Calculated properties

We ran r²SCAN+SOC on the neutral point defect Ga_Sb in Ga4N2PSb (space group Pmm2) (supercell size: 32 atoms) and found that its DOS within ~0.4 eV of E_F is 0.121 states/eV per atom.
We ran r2SCAN on the point defect Pb_Ga in GaPd2LaMg (space group I-4m2) (1-in-5 replacement) and found that its DOS within ~0.4 eV of E_F is 0.571 states/eV per atom.
When Sn2TaTi3 (space group P-3m1) is calculated with HSE06, the DOS within ~0.4 eV of E_F is 0.564 states/eV per atom.
When Cr substituting for Mo (8-fold site) in Ta4W2Mo3 (space group P-3m1) (1 in 12) is calculated with PBEsol, the DOS within ~0.4 eV of E_F is 0.614 states/eV per atom.